First-principles data

[r²SCAN] Ag1 Al1 Sc1 (space group P63/mmc, no. 194) (remark: metallic, and in good metals electrons carry most of the heat): K/G = 1.72, longitudinal sound velocity v_L = 5.49 km/s, speed of sound (transverse waves) = 3.14 km/s, average sound velocity = 3.49 km/s, Debye temperature = 391 K, κ_ph,min = 0.93 W/m-K
[r²SCAN] CaIn2F8 (space group C2/m): K/G = 2.57, longitudinal sound velocity v_L = 4.86 km/s, speed of sound (transverse waves) = 2.46 km/s, average sound velocity = 2.76 km/s, Debye temperature = 337 K, κ_ph,min = 0.92 W/m-K
[r2SCAN+rVV10] Mn1 Te3 Zn2 (space group Cc, no. 9): K/G = 2.52, longitudinal sound velocity v_L = 3.70 km/s, speed of sound (transverse waves) = 1.89 km/s, average sound velocity = 2.11 km/s, Debye temperature = 205 K, κ_ph,min = 0.44 W/m-K
[r²SCAN] Co3 Cu1 Sc4 (space group P4/mmm, no. 123) (remark: metallic, and in good metals electrons carry most of the heat): K/G = 1.77, longitudinal sound velocity v_L = 5.62 km/s, speed of sound (transverse waves) = 3.19 km/s, average sound velocity = 3.55 km/s, Debye temperature = 420 K, κ_ph,min = 1.1 W/m-K
[r²SCAN] Ti9InAl2 (space group P4/mmm) (remark: metallic, and in good metals electrons carry most of the heat): K/G = 1.63, longitudinal sound velocity v_L = 6.18 km/s, speed of sound (transverse waves) = 3.59 km/s, average sound velocity = 3.98 km/s, Debye temperature = 460 K, κ_ph,min = 1.1 W/m-K
[r²SCAN] Ag2 Ga4 La3 (space group C2/m, no. 12) (remark: metallic, and in good metals electrons carry most of the heat): K/G = 1.80, longitudinal sound velocity v_L = 4.01 km/s, speed of sound (transverse waves) = 2.27 km/s, average sound velocity = 2.52 km/s, Debye temperature = 261 K, κ_ph,min = 0.57 W/m-K
[r²SCAN] ZnAl4O7 (space group C2/c): K/G = 2.84, longitudinal sound velocity v_L = 7.85 km/s, speed of sound (transverse waves) = 3.84 km/s, average sound velocity = 4.32 km/s, Debye temperature = 572 K, κ_ph,min = 1.7 W/m-K
[r²SCAN] Ba1 In5 Rh1 (space group P4/mmm, no. 123) (remark: metallic, and in good metals electrons carry most of the heat): K/G = 1.59, longitudinal sound velocity v_L = 3.65 km/s, speed of sound (transverse waves) = 2.13 km/s, average sound velocity = 2.37 km/s, Debye temperature = 238 K, κ_ph,min = 0.50 W/m-K